interface of AlP$_{1-x}$Sb$_x$ (x = 0.5625) with In$_{0.75}$Ga$_{0.25}$As$_{0.3125}$P$_{0.6875}$ grown on AlP$_{0.4375}$Sb$_{0.5625}$(001) / HSE06 + spin-orbit coupling (remark: the electron barrier from the first layer into the second and hole barrier from the first layer into the second missed their lab checks) / electron barrier from the first layer into the second: -0.559 eV
hexagonal Fe1 P2 Zr6 (P$\bar{6}$2m, hexagonal) / r²SCAN + spin-orbit coupling / orbital moments (spins along b, Fe): 0.039 μB
Ba4AgP (P4/mmm) / r2SCAN / field gradient Vzz (P): -0.45 ×10²¹ V/m² / field gradient's asymmetry (P): 0.00
cubic Ge1 Mg6 O8 (Fm$\bar{3}$m, cubic), Mg-on-Ge antisite ($\mathrm{Mg_{Ge}}$), growth conditions giving the lowest defect formation energy / r²SCAN with HSE06 band edges (remark: further charges may be stable) / formation energy with Fermi level at valence band top (charge -1): 5.24 eV / formation energy with Fermi level at valence band top (charge -2): 8.00 eV